Computed values

AlGaO3 (R-3) | MACE-MPA-0 (machine-learned potential) | highest Γ-point phonon frequency of the simulation cell 679.9 cm^-1 | alloy formation enthalpy from the R-3 parent compounds Al2O3 and Ga2O3 10.06 meV/atom
Bi2InSbTe6 (Cm) | PBE+D3(BJ) | ΔE_f -0.20 eV/atom